Computed values

formula & space group & case & functional & remark & result \\
\hline
rutile GeO2 & - & (001) biaxial strain, ε = -1.5% & PBEsol on HSE06 bands with spin–orbit coupling & - & electron mobility at 300 K (mean over directions) 410.4 cm²/(V s); electron mobility at 300 K (in the strained plane, on average) 356.8 cm²/(V s); electron mobility at 300 K (normal to the strained plane) 517.6 cm²/(V s) \\
B11 TiAg & #129 & (001) biaxial strain, ε = +1.5% & PBE+rVV10L & doubtful & mean Fermi velocity 2.827 10⁵ m/s; energy relative to the unstrained cell 3.675 meV/atom \\